Simulation summary

the rubidium manganese iron sulfide RbMnFeS3 (No. 12) was studied in r2SCAN+rVV10, where its cell volume per atom equals 24 A^3/atom.
AuBiCl2S (No. 63) was studied in r2SCAN+D3, where its cell volume per atom equals 24 A^3/atom.
Within PBE, the strontium samarium nickel oxide SrSmNiO4 (No. 107) is found to have a cell volume per atom of 13 A^3/atom.
Within r2SCAN, Na5Tl2Bi (R3m) is found to have a cell volume per atom of 27 A^3/atom.